{"formula": "B2 YIr", "sg": "Pm-3m", "xc": "DFT-r2SCAN", "logarithmic volume derivative of the magnetic moment": 4.76, "bulk modulus [GPa]": 138}
{"formula": "Ag6SiF12", "sg": "R-3", "xc": "DFT-r2SCAN", "logarithmic volume derivative of the magnetic moment": -0.03, "bulk modulus [GPa]": 62.0}